## adsorbate-free anatase TiO2(101), ordered monolayer of the thiol C8H18S (R-SH → RS* + H*, R = octyl, H* on a surface anion), grafting density 2.58 molecules/nm², 1 per simulation cell
rev-vdW-DF2 results
remark: protons moved, so the layer isn't quite the equation's product
number of gauche bonds in the tails: 0 per cell
mean number of bonds to the surface: 1 per molecule
bond length from the molecule's S to the surface's Ti: 2.70 Å

## (111) face of bare copper, ordered monolayer of the thiol C18H38S (R-SH → RS* + ½ H2, R = octadecyl), grafting density 3.64 molecules/nm², 1 per simulation cell
rev-vdW-DF2 results
remark: without the metal adatoms that real thiolates bind
number of gauche bonds in the tails: 0 per cell
mean number of bonds to the surface: 2 per molecule
mean bond length from the molecule's S to the surface's Cu: 2.29 Å

## bare α-Al2O3(0001) slab, ordered monolayer of the amine C10H6F17N (R-NH2 → RNH2*, R = 1H,1H,2H,2H-perfluorodecyl), grafting density 2.56 molecules/nm², 1 per simulation cell
rev-vdW-DF2 results
number of gauche bonds in the tails: 1 per cell
mean number of bonds to the surface: 1 per molecule
bond length from the molecule's N to the surface's Al: 2.03 Å

## (110) face of bare tungsten, ordered monolayer of the phosphonic acid C4H11O3P (R-PO(OH)2 → RPO3H* + ½ H2, R = butyl), grafting density 4.04 molecules/nm², 2 per simulation cell
rev-vdW-DF2 results
number of gauche bonds in the tails: 0 per cell
mean number of bonds to the surface: 3 per molecule
mean bond length from the molecule's O to the surface's W: 2.28 Å

## bare (-111)-oriented monoclinic HfO2 surface, ordered monolayer of the carboxylic acid C12H22O2 (R-COOH → RCOO* + H*, R = undec-10-enyl, H* on a surface anion), grafting density 2.29 molecules/nm², 1 per simulation cell
rev-vdW-DF2 results
number of gauche bonds in the tails: 0 per cell
mean number of bonds to the surface: 2 per molecule
mean bond length from the molecule's O to the surface's Hf: 2.20 Å

## (0001) face of bare ruthenium, ordered monolayer of the thiol C11H24OS (R-SH → RS* + ½ H2, R = 11-hydroxyundecyl), grafting density 5.29 molecules/nm², 1 per simulation cell
rev-vdW-DF2 results
number of gauche bonds in the tails: 0 per cell
mean number of bonds to the surface: 3 per molecule
mean bond length from the molecule's S to the surface's Ru: 2.34 Å

## (111) face of bare gold, ordered monolayer of the phosphonic acid C18H39O3P (R-PO(OH)2 → RPO3H* + ½ H2, R = octadecyl), grafting density 3.43 molecules/nm², 1 per simulation cell
rev-vdW-DF2 results
remark: without the herringbone reconstruction
number of gauche bonds in the tails: 0 per cell
mean number of bonds to the surface: 2 per molecule
mean bond length from the molecule's O to the surface's Au: 2.29 Å

## bare Mo(110), ordered monolayer of the carboxylic acid C19H38O2 (R-COOH → RCOO* + ½ H2, R = octadecyl), 4.09 molecules per nm², 2 per cell
rev-vdW-DF2 results
remark: a carboxylate has bent over, and binds through its carbon too
number of gauche bonds in the tails: 0 per cell
mean number of bonds to the surface: 6 per molecule
mean bond length from the molecule's O to the surface's Mo: 2.18 Å
mean bond length from the molecule's C to the surface's Mo: 2.44 Å

## pristine TiN(100), ordered monolayer of the carboxylic acid C9H18O2 (R-COOH → RCOO* + ½ H2, R = octyl), grafting density 3.74 molecules/nm², 1 per simulation cell
rev-vdW-DF2 results
number of gauche bonds in the tails: 0 per cell
mean number of bonds to the surface: 2 per molecule
mean bond length from the molecule's O to the surface's Ti: 2.08 Å